Computed values

Calculations on N-site C paired with N-site O in 2H-AlN (charge -1, spin 1/2, about Cs symmetry, nucleus: N with 4 Al at 1.86 to 1.91 Å, 1.9 Å from the atom with the most spin, mean of 2 alike) with r2SCAN on HSE06 geometries (remark: this charge is never the stable one; in a test radical the isotropic part was over 25% off the all-electron value) yield an isotropic hyperfine parameter A$_{iso}$ of ¹⁴N of 29.6 MHz and an axial part b of the ¹⁴N hyperfine interaction (A∥ = a$_{iso}$ + 2b) of 1.85 MHz. With DD-PBE0 on HSE06 geometries, we obtain for B-site Mg paired with a N vacancy in zinc-blende BN (charge -1, spin 1/2, about Cs symmetry, nucleus: N with 4 B at 1.54 to 1.58 Å, 1.54 Å from the atom with the most spin, mean of 2 alike) an isotropic hyperfine parameter A$_{iso}$ of ¹⁴N of 6.44 MHz, an axial part b of the ¹⁴N hyperfine interaction (A∥ = a$_{iso}$ + 2b) of 1.76 MHz, a C$_Q$(¹⁴N) of 0.19 MHz and a N↑ − N↓ in the atom's Voronoi cell of 0.029 electrons. Calculations on N-site F paired with Ga-site In in wurtzite GaN (charge +1, spin 1/2, about Cs symmetry, nucleus: N with 3 Ga at 1.92 to 1.93 Å and 1 In at 2.12 Å, 2.12 Å from the atom with the most spin, mean of 2 alike) with HSE06 (remark: this charge is never the stable one) yield an isotropic hyperfine parameter A$_{iso}$ of ¹⁴N of 18.1 MHz, an axial part b of the ¹⁴N hyperfine interaction (A∥ = a$_{iso}$ + 2b) of 2.96 MHz, a C$_Q$(¹⁴N) of -0.23 MHz, an asymmetry of the EFG tensor of 0.48, a N↑ − N↓ in the atom's Voronoi cell of 0.060 electrons and a spin-up minus spin-down s occupation in the atom's PAW sphere of 0.006 electrons. With PBEsol on HSE06 geometries, we obtain for Al on Si's site next to Si on N's site in β-Si3N4 (P63/m) (charge +1, spin 1/2, on the N site with 3 Si at a mean 1.73 Å, about C1 symmetry, nucleus: N with 2 Si at 1.68 to 1.71 Å and 1 Al at 1.79 Å, 2.67 Å from the atom with the most spin) (remark: this charge is never the stable one) an isotropic hyperfine parameter A$_{iso}$ of ¹⁴N of 22.4 MHz, an axial part b of the ¹⁴N hyperfine interaction (A∥ = a$_{iso}$ + 2b) of 4.89 MHz and a N↑ − N↓ in the atom's Voronoi cell of 0.098 electrons.